Simulation summary

gas-phase electron-impact dissociative ionization CH$_3$OO + e⁻ → CH$_3$⁺ + O$_2$ + 2e⁻, parent molecule: methylperoxyl radical
functional: B2GP-PLYP-D3(BJ)//ωB97X-D3(BJ)
remark: not checked against measurements
thermochemical threshold at 0 K: 10.92 eV